Computed values

1. CsNO3 in R3m, rhombohedral: MACE-MPA-0 (machine-learned potential) single-crystal elastic constant C44 4.38 GPa, Hill-averaged Poisson ratio 0.370, longitudinal sound velocity v_l (polycrystalline) 2.706 km s⁻¹, aggregate shear-wave velocity V_S 1.230 km s⁻¹, Debye temperature derived from elastic moduli 145.9 K
2. V4Ga2CN in P-3m1: SCAN+rVV10 (remark: doubtful: the average over energy may be far from the value at the Fermi level itself, and can even change the other way) density of states N(E) averaged over approximately E_F ± 0.2 eV 0.607 states/eV per atom
3. HfSiC2 in P3m1, trigonal, +1% uniaxial strain parallel to [0001]: MN12-SX computed band gap 1.94 eV
4. ordered Sc0.25Al0.75N in Amm2, orthorhombic, at a pressure of 20 GPa: ωB97X computed band gap 9.19 eV
5. Cu2CdGeSe2S2 in P1, triclinic: r²SCAN conduction-band effective mass 0.09 m₀
6. HfAuAgZn in F-43m, on the lattice of HfAuCuZn: r²SCAN density of states N(E) averaged over approximately E_F ± 0.2 eV 0.307 states/eV per atom, mean Fermi speed 6.769 10⁵ m/s
7. Ag3AsO4 in P-43n, cubic, (001) in-plane biaxial strain of +3%, no out-of-plane cell relaxation: GGA-PBEsol lowest ω_opt(Γ) (< 0 if imaginary) -51.15 cm^-1
8. TiNbGa6 in P4/mmm, tetragonal: GGA-PBEsol volume 15.3 Å^3/atom
9. SiTe2 in Ibam, +1.5% biaxial strain in the (001) plane, other dimensions held: r2SCAN+D3(BJ) strain energy per atom 1.130 meV per atom, mean in-plane stress (negative in compression) 0.329 GPa
10. ScZrZn6 in P-6m2, on the lattice of YZrZn6: HISS+SOC density of states N(E) averaged over approximately E_F ± 0.2 eV 0.372 states/eV per atom
11. LiRuF6 in P312, trigonal, +3% isotropic strain within the (11-20) plane: GGA-PBEsol (remark: without LO-TO splitting) highest-frequency Γ mode without LO–TO splitting 636 cm^-1
12. RhCoP in P4/nmm, tetragonal: SOGGA volume 11.5 Å^3/atom